Simulation summary

Q: What does transition-state theory on r2SCAN+rVV10 give for the reaction O-H* + HfCl4 → O-HfCl3* + HCl at a full inhibitor layer of butyl(dimethylamino)dimethylsilane (bound by SiMe2(nBu)(NMe2) + H* → SiC6H15* + C2H7N; 2.1 per nm²), less one molecule per cell, on amorphous SiO$_{2}$ surface bearing 4.1 OH groups per nm² (1.45 nm² periodic slab, gas held at 10 Pa) (remark: not checked against measurements; one patch of a glass that a learned potential made; the slab has a lower form; with estimated vibrations)?
A: The Arrhenius activation energy of the reaction from the adsorbed state (250 °C) is 0.57 eV, the log10 of the prefactor of the reaction from the adsorbed state in s⁻¹ (250 °C) is 13.1, the log10 of the rate constant of the reaction from the adsorbed state in s⁻¹ (250 °C) is 7.6, the log10 of the reverse rate constant in s⁻¹ (250 °C) is 10.2 and the log10 of the reaction probability per collision (250 °C) is -1.2.